Crystal	Space group	System	Functional	ε(2+/1+) − E_v [eV]	E_c − ε(2+/1+) [eV]	ε(1+/0) − E_v [eV]	E_c − ε(1+/0) [eV]	ε(0/1−) − E_v [eV]	E_c − ε(0/1−) [eV]
La3BO3N2	Pnma	C on N's site, site 4c at 0.24 0.25 0.3	r2SCAN with HSE06 band edges	0.71	1.44	0.94	1.21	1.55	0.59